Simulation summary

Crystal & Case & Functional & Remark & E_TS − E_IS [eV] & Overall barrier including desorption (largest rise from any state to a later one) [eV] \\
\hline
amorphous SiO₂ (4.1 OH/nm²) & etch step (*O)SiF3 + HF(g) + NH3(g) → *OH + NH3(g) + SiF4(g) (HF breaking the last Si-O back bond, with NH3 as the proton's relay; once the site has reacted with 2 HF), at a site where one Si atom starts bonded to F at 1.57, F at 1.57, F at 1.57, O at 1.59 Å, 1.45 nm² cell & r2SCAN+rVV10 & this method missed its lab check on barriers; a higher saddle may lie on the way; a lower path may exist; one patch of a glass that a learned potential made; one site of one small amorphous model; the saddle covers only a later part of the step; the saddle may be that of another motion; the surface is metastable, as it has a lower form & 1.07 & 1.91 \\